Q: What does r²SCAN+SOC give for the (010) surface of Sc3TaNb2C6 (space group C2/m) (4.8 Å film)?
A: The workfunction is 3.8 eV.

Q: What does HISS give for the (110) surface of Ir3PtAl4 (space group P4/mmm) (6.2 Å film)?
A: The workfunction is 5.0 eV.

Q: What does DFT (r2SCAN) give for the (100) face of Y2ScRh3 (space group No. 65) (9.4 Å slab)?
A: The workfunction is 3.7 eV.

Task: estimate the DFT (LDA) result for a two-dimensional structure of TaPtTe5 (space group No. 63) (1 layer thick) (remark: doubtful).
Answer: workfunction 4.9 eV